First-principles data

| Formula | Symmetry | Case | Theory | Result |
|---|---|---|---|---|
| CoIr₂W | I4/mmm, tetragonal | - | r2SCAN | density of states within about 0.2 eV of the Fermi energy 0.439 states/eV per atom; average Fermi velocity 5.527 10⁵ m/s; electron spin polarization in an energy window around EF -3.82 %; modulus of rigidity (Hill average) 171.9 GPa; Young's modulus E in the Hill approximation 438.3 GPa; max. atomic spin moment ms 1.765 μB |
| WNi3 | Pm-3n | - | PET-OMat-S (machine-learned potential) | polycrystalline longitudinal sound velocity 4.882 km s⁻¹; transverse sound velocity vt of the polycrystalline aggregate 1.787 km s⁻¹; Debye temperature from elastic constants 263.3 K |
| MoMgN₂ | P3m1, trigonal | P3m1 order with 25% unlike pairs | mTASK | density of states within about 0.4 eV of the Fermi energy 0.252 states/eV per atom |
| Nb2V3Pt | Cmmm | - | SevenNet-l3i5 (machine-learned potential) | formation energy from the elements -0.17 eV per atom |